First-principles data

crystal, symmetry, case, measured, functional, remark, result
Au15AgIn4, P4/mmm, "neutral vacant In site (Vac_In) (site 2 of 2), 40-atom cell, from the pure elements", -, AM05, doubtful: it includes the strain energy of another functional's geometry, energy of formation 1.63 eV
CoAg3Cu2, C2/m, -, -, PET-OMat-S (machine-learned potential), -, mean atomic volume 14.8 Å3/atom
MgZrNi2Bi2, Fdd2, "Nb substitutional on Zr (Nb_Zr), 1 in 4", -, PBEsol, -, substitution energy E_sub 1.71 eV
half-Heusler TaIrGe(110) surface, -, 12.6 Å film, -, SG4, -, workfunction 4.39 eV
θ-Al2O3(100) surface, C2/m, 11.5 Å film, Al2O3 (phase not stated): electron affinity = 1 eV, PBEsol+D3(BJ), -, EA 2.46 eV
Sr5Ca3Ni2S12, R32, -, -, PET-OMat-S (machine-learned potential), -, K0 39 GPa
CaSn2Bi2(10-11) surface, R-3m, 11.6 Å film, -, SOGGA, doubtful: it includes the strain energy of another functional's geometry, E_surf 0.79 J/m²
RbSbS2, P-1, "As substitutional on S (As_S) (site 4 of 4), 1 in 16", -, LDA, doubtful: the result may have an error that comes from the set-up or the analysis, maximum site-projected spin moment 0.257 Bohr magnetons
Hg2ZnSe3, P3m1, -, -, TASK, -, theoretical minimum direct energy gap 0.366 eV
Sc4C2SbP, P-6m2, -, -, r²SCAN, -, electronic density of states near the Fermi level (within about 0.4 eV) 0.218 states/eV per atom
MnNi3S4, P-43m, "Sb substituting for Mn, 1 in 4", -, PBEsol, -, electronic density of states near the Fermi level (within about 0.4 eV) 0.721 states/eV per atom
MgLaY, I4mm, "In substitutional on Mg (In_Mg), 1 in 9", -, r²SCAN, -, substitution energy E_sub -1.04 eV
ScAg3AsPO8, Cm, -, -, WC, doubtful: it includes the strain energy of another functional's geometry, formation enthalpy -1.53 eV/atom
Fe3Ga2, R-3m, "(11-20) surface, 4.0 Å film", -, PBEsol+DMFT, -, largest long-lived d-shell local moment in the paramagnetic state 2.206 Bohr magnetons; largest instantaneous d-shell magnetic moment 2.568 Bohr magnetons
SrPt2InSb, P21/m, -, -, PBEsol, -, minimum optical phonon frequency ω_min at the Γ point (imaginary modes negative) 34.65 cm-1
Mg2AuAg(110) surface, Fm-3m, 9.2 Å film, -, r²SCAN+SOC, -, electronic density of states near the Fermi level (within about 0.2 eV) 0.319 states/eV per atom